Calculated properties

Crystal	Symmetry	Case	Method	Result	experimental value
CoPt₃	R3̄m	-	optB88-vdW	density of states within about 0.2 eV of the Fermi level 1.141 states/eV per atom; mean Fermi velocity 4.076 10⁵ m/s; spin polarisation near the Fermi level -23.01 %; largest spin moment on one atom 1.927 μB	CoPt3 (Cu3Au type, Pm-3m): ordered moment = 1.64 μB (for Co, atomically ordered)
P₄N₃Cl₁₁	R3	substitutional carbon impurity at the nitrogen site, 1 in every 6 substituted	DFT-HSE06	substitution energy 3.6 eV	-